amorphous In-Ga-Zn-O (In:Ga:Zn = 3:1:1), O atom (bonded to 3 In and 1 Ga; 3.13 Å from the defect) at interstitial H (charge +1; as a hydroxyl; nearest metals Zn at 2.4 Å, In at 2.6 Å, In at 2.7 Å, In at 2.8 Å and In at 3.4 Å) by LAK on r2SCAN geometries (remark: such values missed their lab check; a learned potential made the glass) -> quadrupole coupling C_Q of ¹⁷O 3.12 MHz
amorphous ternary oxide containing indium and zinc in a mole ratio of 2 to 1, O atom (bonded to 2 In and 1 Zn at 1.87 to 2.09 Å), defect-free, quenched sample 6 by LAK on r2SCAN geometries (remark: such values missed their lab check; a learned potential made the glass; the sign means little, as η is near 1) -> quadrupole coupling C_Q of ¹⁷O -3.83 MHz